Calculated properties

Within DFT-r2SCAN, PbSn(BO3)2 (R-3, rhombohedral) is found to have a crystal density of 6.07 g/cm3, a formation energy ΔEcp relative to the most competing phases of -7 meV per atom and a cohesive energy Ec of 5.66 eV per atom. Within r2SCAN+rVV10, Na2HgSiTe4 (C2, monoclinic) (ISPIN = 1) is found to have a crystal density of 5.09 g/cm3 and a cohesive energy Ec of 2.73 eV per atom.